compound; symmetry; case; method; remark; result; lab value
Nb2MoAl; P42/mmc; on the lattice of V2MoAl; DFT (LDA); -; electronic density of states near the Fermi level (within about 0.2 eV) 0.946 states/eV per atom; -
Sr2IrRhN2; Pmmm; -; PET-OMat-S (machine-learned potential); -; formation energy from the elements -0.6 eV atom⁻¹; -
triclinic ordered Mg0.2Cd0.4Hg0.4O; P1; -; PBEsol+D3(BJ); doubtful: it includes the strain energy of another functional's geometry; formation energy from the elements -1.0 eV atom⁻¹; -
rhombohedral ordered K0.5Na0.5NbO3; R3m; -; DFT-r2SCAN; -; "a-axis lattice constant 5.634 Å; c 13.89 Å; density 4.486 g/cm3; average distance from each atom to its closest neighbor 2.040 Å"; K0.5Na0.5NbO3 (alloy, Amm2): density 4.46 g/cm³ (ceramic, hot pressed, 98.9% dense)
rhombohedral Al3NiW2; R-3m; -; PET-OMat-S (machine-learned potential); -; formation energy from the elements -0.2 eV atom⁻¹; -
monoclinic Ca2BaC3N6; C2/m; -; mTASK; -; calculated band-gap energy 5.6 eV; -
tetragonal Rb2MnF4 (dirubidium manganese tetrafluoride); I4/mmm; -; DFT-HSE06; -; formation energy from the elements -2.9 eV atom⁻¹; -
hexagonal Ti3Si5; P-62m; -; DFT-r2SCAN; -; electronic density of states near the Fermi level (within about 0.2 eV) 0.498 states/eV per atom; -
rhombohedral Sc3C2; R-3c; -; PET-OMat-S (machine-learned potential); -; softest optical mode frequency at q = 0 (negative if unstable) 131.1 cm⁻¹; -
CdB2O4; Cccm; +1.6% uniaxial strain along [100], other dimensions held; DFT-PBEsol; -; calculated Eg^dir 3.072 eV; -
trigonal RhSrKF6; P312; +1% isotropic strain within the (11-20) plane; DFT-PBEsol; -; volume 16 Å³ per atom; -
tetragonal Ga2Mo2LaC; P4/mmm; -; DFT-r2SCAN; -; "density 7.725 g/cm3; average distance from each atom to its closest neighbor 2.391 Å; a-axis lattice constant 4.207 Å; c 5.858 Å; mean Ga-site bond distance (CN = 5) 2.650 Å"; -